At the ωB97M-V//ωB97X-D3(BJ) level, the gas-phase dissociation SO2Br2⁻ → SO2Br + Br⁻ (remark: not checked against measurements) shows a dissociation energy (T = 0 K) of 1.67 eV.
According to ωB97M-V//ωB97X-D3(BJ), the dissociation of gaseous SnClBr2⁺ into SnClBr and Br⁺ (remark: not checked against measurements) has a dissociation energy (T = 0 K) of 4.65 eV.
At the ωB97M-V//ωB97X-D3(BJ) level, the gas-phase reaction MnBr(CO)4⁻ → Mn(CO)4 + Br⁻ (remark: not checked against measurements; a ground state's spin is unsure) shows a dissociation energy (T = 0 K) of 2.40 eV.
According to ωB97M-V//ωB97X-D3(BJ), the gas-phase dissociation Ta(NtBu)(NEt2)3⁻ → Ta(NtBu)(NEt2)2 + NEt2⁻ (remark: not checked against measurements; the ion is at best metastable) has a dissociation energy (T = 0 K) of 3.02 eV.
At the ωB97M-V//ωB97X-D3(BJ) level, the VI2⁻ + I dissociation channel of isolated VI3⁻ (remark: not checked against measurements; unsure, as CCSD(T) disagrees) shows a dissociation energy (T = 0 K) of 3.37 eV.
According to ωB97M-V//ωB97X-D3(BJ), the gas-phase dissociation SnMe3(NCO)⁻ → SnMe3⁻ + NCO (remark: not checked against measurements) has a dissociation energy (T = 0 K) of 2.77 eV.
According to ωB97M-V//ωB97X-D3(BJ), the gas-phase dissociation Sc(NCO)3⁺ → Sc(NCO)2⁺ + NCO (remark: not checked against measurements) has a dissociation energy (T = 0 K) of 1.58 eV.
At the ωB97M-V//ωB97X-D3(BJ) level, the gas-phase dissociation SnH2(NMe2)2⁺ → SnH2(NMe2) + NMe2⁺ (remark: not checked against measurements; a ground state's spin is unsure; the ion is taken intact, though it has a lower isomer) shows a dissociation energy (T = 0 K) of 4.07 eV.
At the ωB97M-V//ωB97X-D3(BJ) level, the gas-phase dissociation SnHMe⁺ (rearranged) → SnMe⁺ + H (remark: not checked against measurements) shows a dissociation energy (T = 0 K) of 2.18 eV.
At the ωB97M-V//ωB97X-D3(BJ) level, the gas-phase dissociation Mo(acac)⁻ → Mo + acac⁻ (acac: acetylacetonato) (remark: not checked against measurements; a ground state's spin is unsure; spin-contaminated) shows a dissociation energy (T = 0 K) of 1.12 eV.
According to ωB97M-V//ωB97X-D3(BJ), the gas-phase reaction TaF3Cl2⁻ → TaF2Cl2 + F⁻ (remark: not checked against measurements) has a dissociation energy (T = 0 K) of 4.37 eV.
At the ωB97M-V//ωB97X-D3(BJ) level, the gas-phase dissociation MgCl(NMe2)⁻ → MgCl + NMe2⁻ (remark: not checked against measurements) shows a dissociation energy (T = 0 K) of 3.07 eV.